Simulation summary

harmonic transition-state theory on optB88-vdW//rev-vdW-DF2 predicts that the reaction Ru(EtCp)(dmpd)* → Ru(EtCp)* + dmpd* on Ru(0001) (dmpd: 2,4-dimethylpentadienyl) (remark: the same calculation in rev-vdW-DF2 missed its lab check on barriers; only an estimate, as no saddle converged) has a log₁₀(k_−1/s⁻¹), reverse step, per site with θ = 1 for each reacting adsorbate, T = 300 °C of -17.6 and a log10 of the reactive sticking probability at 300 °C of 0.0.
harmonic transition-state theory on rev-vdW-DF2 predicts that the surface reaction TiF* + H* → Ti* + HF* on the Al-terminated Al₃Ti(110) surface (remark: this method missed its lab check on barriers) has a log₁₀(k_−1/s⁻¹), reverse step, per site with θ = 1 for each reacting adsorbate, T = 300 °C of 10.2.
harmonic transition-state theory on rev-vdW-DF2 gives the reaction SiH₃CH₂CHCH₂* → CH₂CHCH₂* + SiH₃* on Si-terminated IrSi(011) (axes b < a < c) (remark: this method missed its lab check on barriers; it probably has a faster way to split) a log₁₀(k_−1/s⁻¹), reverse step, per site with θ = 1 for each reacting adsorbate, T = 300 °C of -9.5 and a log10 of the reactive sticking probability at 300 °C of -6.0.
harmonic transition-state theory on RPBE//rev-vdW-DF2 predicts that CH₃C(CH₂)OH* dissociation to CH₃C(CH)OH* + H* at the (111) surface of copper has a log₁₀(k_−1/s⁻¹), reverse step, per site with θ = 1 for each reacting adsorbate, T = 300 °C of 6.2 and a log10 of the reactive sticking probability at 300 °C of -16.1.